* TaWC [P-3m1], neutral missing carbon atom (next to 6 W), 48-atom cell, from the pure elements: r²SCAN+SOC (remark: doubtful: it includes the strain energy of another functional's geometry) E_f 0.28 eV